HfTiZr2O8 (P-1) by B3LYP (remark: doubtful: it includes the strain energy of another functional's geometry) => enthalpy of mixing ΔH_mix from the P21/c end members HfZrO4 and TiZrO4 8.240 meV/atom